O_i in amorphous InGaZnO4 with a low mass density of 4.75 g/cm³, avg. over sites
functional: HISS
remark: a learned potential made the glass; not checked against measurements; it may sooner change its charge at most sites; a lower hop is often missed
lowest single-hop barrier (charge 0, the O-O bond passes to another pair of O): 1.93 eV